Ir2PdMg3 (Cmmm) by DFT-PBEsol => elastic-constant Debye temperature T$_{D}$ 338.1 K
HgMg$_{3}$S$_{3}$Se (R3m) by DFT-PBEsol => elastic-constant Debye temperature T$_{D}$ 240.2 K